Calculated properties

According to PBEsol, monoclinic CrVNb4C2N4 (Cm, #8) has a density of states within about 0.4 eV of the Fermi energy of 0.387 states/eV per atom.

According to HISS+SOC, monoclinic BiSc6As2Se3 (C2/m, #12) has a density of states within about 0.4 eV of the Fermi energy of 0.340 states/eV per atom.

According to SG4, tetragonal Al5Pd (I4/mcm, #140) has a density of states within about 0.4 eV of the Fermi energy of 0.279 states/eV per atom.

According to PBEsol, tetragonal VZr3Ti4Ge4 (I-42m, #121) has a density of states within about 0.4 eV of the Fermi energy of 0.813 states/eV per atom and a Γ-point frequency of the computational cell's topmost phonon branch of 286.9 cm-1.

At the HSE12s level, monoclinic Ir2Si3Ge (Pm, #6) shows a density of states within about 0.4 eV of the Fermi energy of 0.250 states/eV per atom and a mixing enthalpy with respect to Pnnm IrGe2 and Pnnm IrSi2 of -1.588 meV/atom.

According to optPBE-vdW, trigonal Mo3TiS5Se3 (P3m1, #156) (in the TiSn3S5Se3 lattice) has a density of states within about 0.4 eV of the Fermi energy of 0.791 states/eV per atom, a degree of spin polarisation around EF of 31.53 % and a largest on-site spin moment of 1.809 Bohr magnetons.

According to HSE06, orthorhombic AlCuZr (Imma, #74) has a density of states within about 0.4 eV of the Fermi energy of 0.418 states/eV per atom, a degree of spin polarisation around EF of -3.24 % and a largest on-site spin moment of 0.780 Bohr magnetons.

According to LDA (VWN), tetragonal Ga2PN (P4/mmm, #123) has a density of states within about 0.4 eV of the Fermi energy of 0.399 states/eV per atom.

At the r²SCAN+D3(BJ) level, tetragonal Ga2Ru (P4/mmm, #123) shows a density of states within about 0.4 eV of the Fermi energy of 0.360 states/eV per atom.

According to LDA, L12 InPt3 (Pm-3m, #221) has a density of states within about 0.4 eV of the Fermi energy of 0.657 states/eV per atom.

At the HSE06 level, Ta2NbSn3Se6 (P-62m) (remark: doubtful: the k-mesh, or the interpolation on it, may be too coarse) shows a density of states within about 0.4 eV of the Fermi energy of 0.344 states/eV per atom and a mixing enthalpy with respect to P-6m2 TaSnSe2 and P-6m2 NbSnSe2 of -1.187 meV/atom.

According to HSE06+D3(BJ), orthorhombic WTiV2S8 (Pmm2, #25) has a density of states within about 0.4 eV of the Fermi energy of 0.142 states/eV per atom, a degree of spin polarisation around EF of 26.22 % and a largest on-site spin moment of 0.929 Bohr magnetons.